Relaxed structures from a DFT study of these cases:
- an O vacancy with added H near the interface of SiO2 on the polar faces of GaN
- an O vacancy near the interface of SiO2 on the polar faces of GaN

They can include metastable forms and reference structures, such as a clean host or a free molecule. Learned potentials proposed many of the starting structures, and made any amorphous part.

A periodic cell (Ga79H7N75O72Si33, charge +1), relaxed in r2SCAN:
266
Lattice="11.4786 0 0 -0.4415 11.4701 0 0.483 -0.349 25.1699" pbc="T T T"
N 2.299 8.871 0.359
N 8.476 7.261 0.505
N 4.591 11.151 0.622
N 9.41 4.238 0.68
N 6.266 4.932 0.723
N 3.25 5.822 0.707
N 0.129 6.552 0.693
N 5.431 8.03 0.744
N 1.913 0.526 0.812
N 1.031 3.528 0.823
N 10.724 9.631 0.822
N 7.732 10.394 0.827
N 10.326 1.233 0.887
N 7.215 1.963 0.872
N 4.141 2.772 0.967
Ga 4.106 9.381 1.231
Ga 8.031 5.48 1.262
Ga 1.895 7.096 1.282
Ga 10.252 7.801 1.269
Ga 7.209 8.592 1.342
Ga 1.039 10.162 1.315
Ga 6.771 0.158 1.387
Ga 3.738 0.938 1.38
Ga 8.99 2.481 1.426
Ga 2.795 4.057 1.403
Ga 11.138 4.788 1.366
Ga 5.027 6.231 1.427
Ga 0.574 1.757 1.493
Ga 5.911 3.236 1.511
Ga 9.453 10.945 1.503
N 8.072 5.533 3.247
N 1.904 7.09 3.244
N 10.261 7.817 3.239
N 4.094 9.351 3.218
N 6.763 0.156 3.338
N 3.688 0.931 3.336
N 2.777 4.022 3.342
N 11.161 4.769 3.307
N 5 6.284 3.345
N 7.203 8.576 3.287
N 1.037 10.112 3.259
N 0.593 1.718 3.405
N 8.964 2.477 3.373
N 5.886 3.229 3.425
N 9.426 10.887 3.415
Ga 0.127 6.563 3.917
Ga 8.515 7.296 3.946
Ga 5.426 8.085 3.936
Ga 2.356 8.855 3.941
Ga 10.752 9.583 3.949
Ga 1.921 0.42 3.972
Ga 10.298 1.212 4.029
Ga 7.203 1.937 4.01
Ga 4.098 2.727 3.999
Ga 1.016 3.515 3.992
Ga 9.386 4.277 3.964
Ga 6.335 5.025 3.998
Ga 3.222 5.804 3.96
Ga 7.645 10.353 3.984
Ga 4.555 11.116 3.967
N 1.901 0.406 5.916
N 7.184 1.939 5.941
N 4.086 2.721 5.945
N 1.007 3.488 5.92
N 9.382 4.269 5.909
N 6.317 5.025 5.935
N 3.233 5.789 5.897
N 0.135 6.548 5.876
N 8.514 7.3 5.902
N 5.434 8.076 5.899
N 2.356 8.854 5.892
N 10.758 9.583 5.895
N 7.645 10.348 5.93
N 4.554 11.114 5.922
N 10.296 1.19 5.967
Ga 8.948 2.476 6.545
Ga 11.157 4.754 6.537
Ga 1.913 7.063 6.516
Ga 10.279 7.816 6.545
Ga 6.764 0.153 6.576
Ga 3.66 0.919 6.558
Ga 0.603 1.699 6.573
Ga 5.867 3.238 6.565
Ga 2.758 4.018 6.563
Ga 8.066 5.531 6.603
Ga 4.992 6.294 6.579
Ga 7.196 8.57 6.58
Ga 4.12 9.334 6.581
Ga 1.023 10.106 6.585
Ga 9.424 10.845 6.553
N 1.934 7.058 8.439
N 6.771 0.149 8.526
N 3.649 0.914 8.506
N 0.615 1.681 8.526
N 8.928 2.464 8.469
N 5.852 3.238 8.507
N 2.725 4.022 8.499
N 11.148 4.727 8.477
N 4.995 6.283 8.538
N 10.27 7.809 8.492
N 7.204 8.566 8.541
N 4.133 9.325 8.548
N 9.442 10.823 8.498
N 8.041 5.518 8.562
N 1.023 10.104 8.556
Ga 10.276 1.185 9.026
Ga 0.165 6.532 9.014
Ga 7.171 1.956 9.14
Ga 4.056 2.739 9.071
Ga 9.38 4.228 9.141
Ga 4.551 11.142 9.131
Ga 1.915 0.407 9.237
Ga 0.983 3.472 9.194
Ga 6.269 4.994 9.248
Ga 3.222 5.784 9.186
Ga 8.52 7.292 9.206
Ga 5.465 8.036 9.216
Ga 2.342 8.806 9.154
Ga 10.753 9.553 9.216
Ga 7.681 10.351 9.175
N 10.239 1.187 10.903
N 0.226 6.524 10.879
N 3.99 2.762 10.952
N 7.129 1.955 11.087
N 9.361 4.204 11.078
N 3.231 5.77 11.106
N 2.379 8.802 11.102
N 7.744 10.368 11.121
N 4.538 11.155 11.105
N 0.906 3.436 11.214
N 8.515 7.267 11.181
N 5.486 8.05 11.237
N 10.793 9.487 11.247
N 1.933 0.406 11.299
N 6.216 4.959 11.26
Ga 4.135 9.347 11.492
Ga 11.109 4.844 11.619
Ga 6.801 0.159 11.711
Ga 0.441 1.578 11.706
Ga 8.924 2.414 11.68
Ga 5.723 3.119 11.728
Ga 10.351 7.598 11.681
Ga 9.54 10.906 11.688
Ga 3.755 1.049 11.75
Ga 2.725 4.004 11.798
Ga 8.019 5.448 11.775
Ga 1.899 7.001 11.797
Ga 7.276 8.614 11.887
Ga 1.093 10.03 11.929
Ga 4.913 6.267 11.979
O 10.627 6.026 13.076
O 10.939 0.298 13.2
O 4.883 1.997 13.197
H 2.747 3.94 13.321
H 1.687 6.912 13.304
O 8.909 1.953 13.435
O 6.178 11.252 13.44
O 8.171 5.286 13.565
O 7.417 8.901 13.683
O 1.431 9.706 13.673
O 4.779 6.357 13.809
Si 9.797 0.893 14.262
Si 9.592 5.551 14.253
Si 7.06 10.313 14.402
Si 4.941 2.362 14.805
O 8.47 11.091 14.765
O 6.031 3.583 14.878
O 10.11 4.214 14.976
O 3.118 8.02 14.966
Si 2.35 9.441 14.955
O 3.519 10.583 14.951
Si 3.904 6.618 15.146
O 3.476 2.834 15.299
O 2.801 5.418 15.328
O 9.6 6.787 15.301
O 10.546 1.639 15.483
O 5.406 1.136 15.743
O 0.949 3.452 15.674
O 6.08 10.175 15.701
Si 10.862 3.163 15.942
Si 2.47 3.946 15.91
O 7.333 5.788 16.045
Si 4.716 11.012 15.963
Si 6.75 4.256 16.17
O 1.49 9.541 16.312
Si 8.479 6.894 16.445
O 4.741 6.708 16.579
O 7.883 3.24 16.706
O 8.139 8.471 16.663
O 10.446 9.846 16.869
O 5.601 4.362 17.315
O 10.325 3.3 17.487
O 2.623 3.989 17.497
Si 0.441 9.548 17.506
Si 8.964 9.605 17.488
O 4.216 10.708 17.477
O 8.039 10.918 17.693
Si 5.219 5.839 17.885
O 9.064 6.427 17.883
Si 8.791 3.143 18.053
O 0.447 8.107 18.286
O 0.879 10.725 18.556
O 6.546 6.344 18.734
O 8.523 1.761 18.835
Si 2.674 4.749 18.898
O 4.006 5.682 18.945
Si 4.818 -0.229 18.992
Si 7.947 0.264 19.003
O 9.323 9.146 19.014
O 8.331 4.3 19.105
O 1.364 5.69 19.12
Si 8.092 5.903 19.07
O 6.356 0.213 19.179
O 3.932 1.119 19.178
Si 0.961 7.2 19.523
O 2.726 3.54 19.954
O 3.915 10.038 20.026
Si 1.154 -0.279 20.105
O 2.318 7.873 20.099
Si 3.128 2.015 20.27
Si 9.383 10.07 20.35
O 8.084 11.02 20.352
O 1.73 1.186 20.46
O 8.597 6.555 20.466
O 10.628 11.09 20.477
O 11.269 7.113 20.695
Si 2.806 9.204 20.868
O 1.484 10.123 21.056
Si 9.758 7.322 21.274
O 4.109 2.199 21.54
O 9.498 8.912 21.468
O 5.256 0.029 22.448
O 3.159 8.645 22.388
Si 4.878 1.552 22.788
O 9.698 6.785 22.84
H 0.414 8.297 22.769
O 6.106 2.343 23.496
O 4.891 4.588 23.461
O 11.174 4.588 23.525
O 2.511 5.867 23.476
O 5.453 8.86 23.525
O 9.812 2.275 23.592
O 8.422 4.485 23.625
O 0.876 7.972 23.561
O 1.107 1.212 23.707
O 6.983 6.559 23.663
O 1.941 10.365 23.74
O 7.742 -0.291 23.758
O 8.253 8.652 23.79
Si 2.362 8.82 23.785
Ga 5.566 10.639 23.818
O 9.899 10.665 23.795
O 3.672 1.325 23.922
Ga 6.613 4.115 23.918
Si 8.526 7.074 23.94
Si 9.838 3.81 24.03
Ga 0.769 5.956 23.956
Ga 10.849 0.91 24.091
Si 3.99 5.735 24.101
Si 2.379 0.429 24.236
Si 5.643 7.427 24.158
Si 8.433 10.176 24.226
H 7.656 1.597 25.015
H 1.492 3.087 24.973
H 11.111 9.407 24.981
H 4.679 2.433 25.121

A periodic cell (Ga79H7N75O72Si33, charge +3), relaxed in HSE06:
266
Lattice="11.4786 0 0 -0.4415 11.4701 0 0.483 -0.349 25.1699" pbc="T T T"
H 4.201 2.7 0.015
N 8.509 7.215 0.445
N 2.328 8.783 0.378
N 3.23 5.684 0.638
N 5.509 8.108 0.555
N 9.432 4.226 0.697
N 6.295 4.951 0.677
N 0.135 6.515 0.696
N 1.967 0.48 0.78
N 10.362 1.223 0.794
N 10.719 9.614 0.761
N 7.681 10.477 0.759
N 4.545 11.133 0.769
N 7.22 1.971 0.875
N 1.043 3.483 0.852
N 4.153 2.697 1.018
Ga 4.094 9.312 1.245
Ga 8.061 5.467 1.339
Ga 5.009 6.27 1.267
Ga 1.906 7.018 1.256
Ga 10.296 7.777 1.272
Ga 7.289 8.615 1.31
Ga 1.047 10.094 1.315
Ga 9.022 2.451 1.421
Ga 11.179 4.773 1.391
Ga 9.45 10.941 1.419
Ga 6.758 0.185 1.478
Ga 3.709 0.904 1.53
Ga 0.594 1.71 1.476
Ga 5.922 3.247 1.512
Ga 2.797 3.981 1.488
N 5.007 6.291 3.215
N 1.925 7.051 3.213
N 10.276 7.798 3.223
N 7.232 8.569 3.232
N 4.113 9.315 3.201
N 1.049 10.086 3.241
N 8.981 2.455 3.349
N 11.175 4.743 3.314
N 8.084 5.518 3.259
N 9.433 10.872 3.339
N 6.764 0.152 3.376
N 3.686 0.907 3.418
N 0.606 1.683 3.379
N 5.896 3.23 3.409
N 2.796 3.991 3.384
Ga 3.25 5.794 3.948
Ga 0.147 6.54 3.921
Ga 5.449 8.059 3.915
Ga 2.365 8.816 3.935
Ga 10.753 9.57 3.936
Ga 1.908 0.387 4.012
Ga 10.309 1.182 4.021
Ga 7.218 1.945 4.029
Ga 1.021 3.481 4.013
Ga 9.407 4.251 3.98
Ga 6.323 5.035 3.982
Ga 8.537 7.291 3.951
Ga 7.67 10.344 3.983
Ga 4.562 11.077 4.007
Ga 4.121 2.713 4.051
N 1.904 0.387 5.929
N 10.304 1.173 5.947
N 7.194 1.935 5.94
N 1.015 3.468 5.923
N 9.39 4.254 5.904
N 6.319 5.021 5.907
N 3.254 5.778 5.876
N 0.147 6.533 5.864
N 8.525 7.29 5.885
N 5.451 8.058 5.865
N 2.366 8.836 5.873
N 10.764 9.572 5.87
N 7.659 10.335 5.911
N 4.564 11.092 5.933
N 4.104 2.707 5.967
Ga 11.167 4.741 6.546
Ga 1.926 7.045 6.514
Ga 10.292 7.804 6.543
Ga 6.778 0.142 6.58
Ga 3.667 0.901 6.577
Ga 0.607 1.683 6.591
Ga 8.961 2.462 6.554
Ga 5.882 3.237 6.581
Ga 2.768 4.009 6.572
Ga 8.071 5.52 6.599
Ga 5.004 6.285 6.586
Ga 7.208 8.558 6.579
Ga 4.131 9.309 6.583
Ga 1.029 10.083 6.591
Ga 9.437 10.83 6.557
N 1.941 7.044 8.428
N 6.781 0.141 8.517
N 3.656 0.903 8.508
N 0.62 1.671 8.527
N 8.939 2.455 8.465
N 5.862 3.235 8.508
N 2.731 4.014 8.497
N 11.154 4.718 8.474
N 8.046 5.509 8.547
N 5.005 6.275 8.53
N 10.279 7.8 8.48
N 7.212 8.558 8.526
N 4.143 9.311 8.537
N 1.03 10.09 8.547
N 9.452 10.813 8.488
Ga 10.283 1.174 9.031
Ga 0.172 6.522 9.016
Ga 7.18 1.949 9.143
Ga 4.064 2.731 9.074
Ga 9.386 4.223 9.144
Ga 2.35 8.793 9.149
Ga 4.561 11.131 9.129
Ga 1.921 0.395 9.242
Ga 0.989 3.464 9.205
Ga 3.23 5.775 9.188
Ga 8.528 7.283 9.202
Ga 5.476 8.025 9.218
Ga 10.761 9.542 9.218
Ga 7.69 10.343 9.172
Ga 6.278 4.99 9.26
N 10.245 1.182 10.899
N 0.227 6.519 10.878
N 3.997 2.757 10.951
N 7.134 1.952 11.08
N 9.364 4.204 11.076
N 3.239 5.765 11.102
N 2.388 8.796 11.086
N 7.753 10.366 11.109
N 4.544 11.147 11.096
N 0.905 3.43 11.216
N 8.521 7.264 11.167
N 5.493 8.047 11.226
N 10.797 9.483 11.239
N 1.939 0.401 11.286
N 6.222 4.957 11.264
Ga 4.141 9.341 11.477
Ga 11.11 4.844 11.625
Ga 6.808 0.155 11.699
Ga 3.761 1.043 11.739
Ga 0.444 1.57 11.711
Ga 8.93 2.411 11.672
Ga 5.728 3.114 11.727
Ga 10.354 7.593 11.681
Ga 9.549 10.905 11.683
Ga 2.727 3.999 11.795
Ga 8.027 5.449 11.784
Ga 1.905 6.997 11.788
Ga 7.284 8.614 11.874
Ga 1.102 10.025 11.913
Ga 4.915 6.268 11.983
O 10.617 6.046 13.076
O 10.954 0.321 13.187
O 4.885 2.015 13.201
H 2.749 3.937 13.323
H 1.691 6.913 13.3
O 8.931 1.969 13.427
O 6.19 11.261 13.428
O 8.175 5.311 13.575
O 1.464 9.702 13.648
O 7.439 8.92 13.662
O 4.749 6.401 13.809
Si 9.813 0.911 14.253
Si 9.595 5.569 14.265
Si 7.081 10.328 14.38
O 8.487 11.106 14.744
Si 4.936 2.362 14.811
O 6.02 3.583 14.918
O 10.124 4.233 14.979
O 3.061 8.001 15.032
Si 2.343 9.441 14.951
O 3.541 10.548 14.954
Si 3.893 6.624 15.16
O 3.472 2.821 15.315
O 9.594 6.789 15.333
O 2.821 5.403 15.358
O 10.551 1.655 15.48
O 5.394 1.125 15.739
O 0.951 3.459 15.701
O 6.109 10.183 15.685
Si 10.862 3.177 15.944
Si 2.474 3.935 15.926
Si 4.74 11 15.94
O 7.333 5.785 16.086
Si 6.741 4.258 16.202
O 1.452 9.622 16.28
Si 8.475 6.894 16.475
O 4.754 6.719 16.583
O 7.872 3.248 16.742
O 8.118 8.467 16.7
O 10.395 9.871 16.853
O 5.599 4.376 17.353
Si 0.39 9.538 17.448
O 10.322 3.313 17.491
O 2.625 3.973 17.522
Si 8.929 9.621 17.497
O 4.268 10.69 17.475
O 7.994 10.924 17.719
Si 5.228 5.863 17.891
O 9.054 6.449 17.926
Si 8.799 3.166 18.068
O 0.413 8.057 18.148
O 0.821 10.648 18.578
O 6.539 6.353 18.776
O 8.536 1.783 18.857
Si 2.686 4.776 18.89
O 3.998 5.727 18.943
Si 4.835 -0.202 18.958
Si 7.936 0.304 19.011
O 9.325 9.195 19.027
O 3.888 1.104 19.133
O 8.343 4.313 19.138
O 1.367 5.695 19.134
Si 8.086 5.913 19.103
O 6.342 0.279 19.227
Si 0.893 7.205 19.425
O 2.797 3.579 19.983
O 2.226 7.962 19.997
Si 1.1 -0.256 20.076
O 3.964 10.077 20.067
Si 3.051 2.009 20.172
O 1.621 1.255 20.317
Si 9.343 10.101 20.368
O 8.057 11.063 20.371
O 8.578 6.552 20.524
O 10.611 11.088 20.541
O 11.204 7.169 20.575
Si 2.744 9.258 20.739
O 1.552 10.267 21.072
Si 9.754 7.393 21.244
O 3.986 1.982 21.52
O 9.383 8.945 21.487
O 3.186 8.563 22.307
H 4.172 8.689 22.603
O 9.797 6.898 22.838
Si 4.41 2.351 22.986
O 5.93 2.743 23.354
O 5.067 5.395 23.437
O 2.464 5.892 23.447
O 5.224 9.032 23.446
O 11.228 4.653 23.545
O 7.111 6.652 23.516
O 1.266 1.073 23.648
O 9.876 2.358 23.563
O 0.844 7.939 23.56
O 9.569 10.872 23.635
O 7.354 -0.094 23.741
O 8.582 4.756 23.71
O 2.122 10.225 23.73
O 4.092 0.802 23.752
O 3.414 3.398 23.756
Si 2.245 8.629 23.813
O 7.755 8.883 23.752
Ga 6.543 4.423 23.925
Ga 0.714 6.13 23.913
Si 8.697 6.461 23.903
Ga 10.92 0.933 24.009
Si 3.642 5.025 24.043
Si 6.389 8.044 24.035
Si 9.976 3.844 24.094
Ga 5.214 10.889 24.065
Si 2.503 0.261 24.218
Si 8.149 10.404 24.161
H 11.162 9.273 24.91
H 7.664 1.583 25.025
H 1.569 3.087 25.004

A periodic cell (Ga79H7N75O72Si33, charge +2, net moment 1 μB), relaxed in HSE06:
266
Lattice="11.4786 0 0 -0.4415 11.4701 0 0.483 -0.349 25.1699" pbc="T T T"
N 8.558 7.155 0.475
N 9.481 4.202 0.73
N 6.309 4.912 0.698
N 3.252 5.759 0.741
N 0.19 6.573 0.705
N 5.579 8.049 0.663
N 4.608 11.114 0.653
N 1.934 0.449 0.764
N 2.434 8.82 0.814
N 10.776 9.589 0.823
N 10.35 1.192 0.854
N 7.261 1.948 0.881
N 1.064 3.48 0.855
N 7.769 10.361 0.858
N 4.169 2.705 0.98
Ga 8.086 5.423 1.341
Ga 5.05 6.253 1.326
Ga 10.319 7.768 1.314
Ga 4.228 9.344 1.342
Ga 6.794 0.14 1.401
Ga 3.745 0.875 1.41
Ga 11.22 4.798 1.375
Ga 1.937 7.037 1.394
Ga 7.344 8.532 1.377
Ga 1.086 10.105 1.379
Ga 0.604 1.701 1.474
Ga 9.042 2.44 1.454
Ga 5.934 3.201 1.501
Ga 2.829 3.986 1.468
Ga 9.504 10.904 1.49
N 6.809 0.137 3.347
N 11.211 4.75 3.319
N 8.116 5.498 3.277
N 5.049 6.273 3.278
N 1.949 7.041 3.329
N 10.309 7.788 3.272
N 7.277 8.537 3.301
N 4.189 9.318 3.292
N 1.076 10.09 3.314
N 3.723 0.889 3.355
N 0.635 1.684 3.389
N 9.016 2.448 3.384
N 5.929 3.207 3.41
N 2.827 3.983 3.385
N 9.477 10.86 3.405
Ga 1.954 0.393 4.005
Ga 10.348 1.178 4.04
Ga 7.25 1.919 4.019
Ga 4.148 2.687 4.013
Ga 1.054 3.48 4.006
Ga 9.444 4.243 3.985
Ga 6.359 5.006 3.993
Ga 3.289 5.775 3.977
Ga 0.175 6.533 3.966
Ga 8.575 7.264 3.986
Ga 5.497 8.042 3.967
Ga 2.415 8.828 3.969
Ga 10.794 9.561 3.982
Ga 7.698 10.332 3.991
Ga 4.61 11.092 4.002
N 1.941 0.393 5.939
N 7.235 1.925 5.945
N 4.14 2.699 5.949
N 1.047 3.467 5.932
N 9.426 4.245 5.922
N 6.359 5.007 5.928
N 3.293 5.773 5.907
N 0.177 6.529 5.91
N 8.561 7.274 5.925
N 5.49 8.048 5.916
N 2.406 8.836 5.913
N 10.796 9.564 5.919
N 7.693 10.328 5.933
N 4.603 11.097 5.943
N 10.342 1.17 5.974
Ga 1.964 7.044 6.53
Ga 6.816 0.137 6.583
Ga 3.706 0.901 6.564
Ga 0.642 1.681 6.597
Ga 8.997 2.453 6.565
Ga 5.918 3.222 6.57
Ga 2.81 4.002 6.553
Ga 11.197 4.738 6.554
Ga 8.107 5.505 6.618
Ga 5.045 6.274 6.599
Ga 10.322 7.798 6.571
Ga 7.246 8.552 6.598
Ga 4.171 9.311 6.593
Ga 1.068 10.084 6.597
Ga 9.467 10.83 6.574
N 6.819 0.139 8.524
N 3.693 0.905 8.501
N 8.979 2.446 8.491
N 5.902 3.231 8.509
N 2.778 4.023 8.482
N 11.179 4.727 8.486
N 5.045 6.275 8.547
N 1.973 7.048 8.452
N 10.307 7.8 8.506
N 9.481 10.821 8.514
N 0.654 1.677 8.555
N 8.083 5.498 8.575
N 7.247 8.555 8.55
N 4.177 9.31 8.555
N 1.064 10.089 8.559
Ga 0.202 6.53 9.03
Ga 10.315 1.168 9.069
Ga 7.214 1.942 9.146
Ga 4.101 2.733 9.052
Ga 4.598 11.132 9.117
Ga 1.969 0.384 9.216
Ga 1.038 3.498 9.16
Ga 9.42 4.212 9.166
Ga 3.27 5.782 9.185
Ga 8.559 7.279 9.215
Ga 5.509 8.026 9.23
Ga 2.385 8.797 9.165
Ga 10.789 9.545 9.224
Ga 7.72 10.339 9.186
Ga 6.309 4.987 9.263
N 4.027 2.766 10.925
N 0.253 6.529 10.896
N 10.314 1.176 10.97
N 7.169 1.944 11.088
N 9.398 4.184 11.109
N 3.275 5.784 11.1
N 2.418 8.813 11.114
N 7.772 10.363 11.12
N 4.569 11.159 11.072
N 0.966 3.494 11.166
N 8.547 7.258 11.183
N 5.516 8.05 11.245
N 10.818 9.478 11.217
N 1.978 0.403 11.295
N 6.242 4.963 11.276
Ga 0.56 1.662 11.519
Ga 4.177 9.361 11.489
Ga 11.135 4.861 11.633
Ga 6.829 0.148 11.709
Ga 3.801 1.051 11.717
Ga 8.962 2.389 11.722
Ga 5.761 3.117 11.701
Ga 10.378 7.607 11.683
Ga 9.558 10.87 11.739
Ga 2.783 4.023 11.771
Ga 8.051 5.445 11.785
Ga 1.936 7.006 11.796
Ga 7.305 8.61 11.884
Ga 1.094 10.02 11.918
Ga 4.934 6.282 12.007
O 10.627 6.036 13.098
O 4.898 2.009 13.154
O 10.713 -0.009 13.345
H 2.787 3.93 13.297
H 1.73 6.867 13.305
O 8.83 1.839 13.44
O 6.079 11.104 13.388
O 8.168 5.3 13.577
O 7.454 8.87 13.684
O 1.31 9.586 13.656
O 4.679 6.428 13.836
Si 9.665 0.771 14.318
Si 9.592 5.536 14.264
Si 6.965 10.233 14.409
Si 4.912 2.36 14.756
O 3.4 10.555 14.837
O 5.971 3.597 14.878
O 10.103 4.165 14.924
Si 2.23 9.416 14.943
O 8.237 11.107 14.944
O 2.966 7.989 15.108
Si 3.798 6.602 15.181
O 3.439 2.787 15.262
O 2.733 5.36 15.324
O 9.572 6.718 15.371
O 10.463 1.579 15.479
O 5.388 1.091 15.621
O 0.905 3.356 15.644
O 5.907 10.039 15.64
Si 4.614 10.987 15.821
Si 10.809 3.098 15.904
Si 2.414 3.877 15.876
O 7.233 5.806 16.058
Si 6.677 4.268 16.172
O 1.375 9.67 16.294
Si 8.403 6.88 16.457
O 4.619 6.649 16.633
O 8.079 8.465 16.636
O 7.833 3.272 16.688
O 10.305 9.976 16.826
O 5.535 4.319 17.327
O 4.083 10.805 17.341
Si 0.266 9.517 17.412
Si 8.836 9.65 17.439
O 10.274 3.282 17.451
O 2.562 3.899 17.47
O 7.844 10.899 17.673
Si 5.101 5.766 17.923
O 8.922 6.445 17.927
Si 8.745 3.149 18.021
O 0.158 7.977 17.957
O 0.736 10.492 18.675
Si 4.698 -0.078 18.808
O 8.47 1.758 18.789
O 6.412 6.269 18.803
Si 2.515 4.677 18.854
Si 7.817 0.301 18.953
O 1.2 5.635 18.988
O 3.872 5.569 18.972
O 9.244 9.221 18.968
O 6.221 0.321 19.107
O 3.797 1.241 19.051
O 8.281 4.277 19.104
Si 7.976 5.868 19.1
Si 0.729 7.155 19.223
O 2.132 7.956 19.523
O 3.733 10.173 19.8
O 2.433 3.478 19.938
Si 2.988 1.998 20.229
Si 0.544 11.083 20.155
Si 9.206 10.077 20.336
O 7.936 11.056 20.312
Si 2.765 9.092 20.412
O 1.714 0.99 20.504
O 8.502 6.502 20.503
O 11.124 7.202 20.465
O 10.495 11.049 20.587
O 1.345 9.895 21.118
Si 9.678 7.353 21.211
O 9.255 8.901 21.43
O 3.986 2.21 21.478
O 3.07 8.514 21.892
O 5.299 0.153 22.451
Si 1.75 9.092 22.648
Si 4.791 1.64 22.744
O 9.744 6.854 22.787
O 0.735 8.071 23.293
O 5.913 2.625 23.4
O 4.983 5.233 23.453
O 2.468 5.982 23.465
O 5.265 8.813 23.5
O 1.066 0.953 23.613
O 9.899 2.356 23.586
O 11.264 4.722 23.624
O 7.072 6.49 23.593
O 2.182 10.281 23.632
O 8.63 4.715 23.747
O 9.747 10.632 23.746
Ga 5.422 10.638 23.831
O 7.611 -0.273 23.87
O 3.618 1.339 23.889
Ga 0.749 6.265 23.91
Si 8.69 6.417 23.919
O 7.87 8.651 23.87
Ga 6.465 4.311 23.953
Ga 10.803 0.854 24.071
Si 10.026 3.846 24.12
Si 3.56 5.052 24.144
Si 6.401 7.908 24.111
Si 2.398 0.33 24.193
Si 8.312 10.174 24.266
H 7.718 1.563 25.03
H 1.594 3.108 25.004
H 2.945 8.457 24.968
H 11.213 9.289 24.974
H 4.647 2.362 25.135
